Q: What does r2SCAN give for tetragonal Cs2CaCl2I2 [I4/mmm] (uniaxial strain ∥ [100]: +1.5%) (remark: without LO-TO splitting)?
A: The top optical phonon is 245 cm-1.

Task: estimate the r2SCAN result for monoclinic Cs4AuHCl2 [P2/m] (uniaxial strain ∥ [010]: +1.5%) (remark: without LO-TO splitting).
Answer: top optical phonon 413 cm-1

Q: What does PBEsol give for tetragonal ZrNbRe2 [P4/mmm] (+3.38% shear deformation between [100] and [001]) (remark: without LO-TO splitting)?
A: The top optical phonon is 282 cm-1.

Q: What does HSE06 give for tetragonal Ta5Rh [P4/mmm] (-2% biaxial strain parallel to (001)) (remark: without LO-TO splitting)?
A: The top optical phonon is 198 cm-1.